Formula; Symmetry; Case; Functional; Result
Ge₂HfNbSi₂; C2, no. 5; under uniaxial strain of +0.5% in the [010] direction; PET-OMat-S (machine-learned potential); volume per atom 16.4 Å³/atom
ordered PtSi₀.₂₅Ge₀.₇₅; Pm, no. 6; (001) biaxial strain, ε = +3%; PBEsol; "D(E) averaged from about 0.2 eV below to about 0.2 eV above EF 0.255 states/eV per atom; energy difference ΔE with respect to the unstrained lattice 19.47 meV atom⁻¹; direction-averaged in-plane stress σip (positive for tension) 6.324 GPa"